## Zn–In–W–O glass (30.5 at.% Zn, 10.6 at.% In, 3.1 at.% W and 55.8 at.% O)
r2SCAN+rVV10 results
remark: a learned potential made the glass
density: 6.153 g/cm³
Young's modulus: 88.1 GPa
mean coordination of the cations: 4.58
mean bond length: 2.019 Å
formation energy: -1.68 eV/atom

## amorphous Fe74P19C7
r²SCAN results
remark: a learned potential made the glass
density: 6.957 g/cm³
mean coordination: 11.7
mean bond length: 2.519 Å
formation energy: -0.0245 eV/atom

## Si–La–B–O glass (20.1 at.% Si, 11.5 at.% La, 4.3 at.% B and 64 at.% O)
r2SCAN+rVV10 results
remark: a learned potential made the glass
density: 3.906 g/cm³
Young's modulus: 69.5 GPa
mean coordination of the cations: 4.93
mean bond length: 2.029 Å
formation energy: -3.20 eV/atom

## amorphous Zn35Si29Sn22Ga14 oxide
r²SCAN results
remark: a learned potential made the glass
static dielectric constant: 9.96

## Si–Sr–O glass (31.7 at.% Si, 2.4 at.% Sr and 65.9 at.% O)
r2SCAN+rVV10 results
remark: a learned potential made the glass
density: 2.373 g/cm³
Young's modulus: 65.8 GPa
mean coordination of the cations: 4.16
mean bond length: 1.729 Å
formation energy: -2.99 eV/atom

## SiAsSbTeSe glass (atomic ratio Si:As:Sb:Te:Se = 10:24:12:42.7:11.3)
a learned potential results
density: 4.976 g/cm³
number density: 30.33 atoms/nm³
mean coordination: 2.692

## Zr–Si–Ti–Hf–O glass (11 at.% Zr, 10.3 at.% Si, 6.3 at.% Ti, 5.7 at.% Hf and 66.7 at.% O)
r2SCAN with HSE06's shift results
remark: a learned potential made the glass
calculated Tauc gap: 4.57 eV
refractive index at 633 nm: 1.994

## GeSbTeS glass (atomic ratio Ge:Sb:Te:S = 30:28:29:13)
r2SCAN+rVV10 results
remark: a learned potential made the glass
density: 5.366 g/cm³
Young's modulus: 30.2 GPa
mean coordination: 2.95
mean bond length: 2.681 Å
formation energy: 0.0167 eV/atom

## La–Al–O glass (34 at.% La, 6 at.% Al and 60 at.% O)
r2SCAN with HSE06's shift results
remark: a learned potential made the glass
calculated Tauc gap: 4.96 eV
refractive index at 633 nm: 2.035

## Si–Mg–O glass (27.5 at.% Si, 8.7 at.% Mg and 63.8 at.% O)
r²SCAN results
remark: a learned potential made the glass
static dielectric constant: 4.91

## Zr–Si–O glass (20.3 at.% Zr, 13 at.% Si and 66.7 at.% O)
r²SCAN results
remark: a learned potential made the glass
static dielectric constant: 14.3

## InGeTeSe glass (atomic ratio In:Ge:Te:Se = 6:9:19:66)
r2SCAN+rVV10 results
remark: a learned potential made the glass
density: 4.736 g/cm³
Young's modulus: 16.0 GPa
mean coordination: 2.42
mean bond length: 2.509 Å
formation energy: -0.0791 eV/atom

## GeTeS glass (atomic ratio Ge:Te:S = 44:17:39)
r²SCAN results
remark: a learned potential made the glass
static dielectric constant: 16.9

## GeAsSe glass (atomic ratio Ge:As:Se = 26:15:59)
r2SCAN+rVV10 results
remark: a learned potential made the glass
density: 4.295 g/cm³
Young's modulus: 17.3 GPa
mean coordination: 2.66
mean bond length: 2.401 Å
formation energy: -0.144 eV/atom

## Al–Hf–O–N glass (22.2 at.% Al, 17.4 at.% Hf, 44.7 at.% O and 15.7 at.% N)
r2SCAN+rVV10 results
remark: a learned potential made the glass
density: 6.572 g/cm³
Young's modulus: 160 GPa
mean coordination of the cations: 5.07
mean bond length: 1.982 Å
formation energy: -2.89 eV/atom

## AgAsSe glass (atomic ratio Ag:As:Se = 23:26:51)
r2SCAN+rVV10 results
remark: a learned potential made the glass
density: 5.671 g/cm³
Young's modulus: 27.3 GPa
mean coordination: 3.59
mean bond length: 2.601 Å
formation energy: -0.0464 eV/atom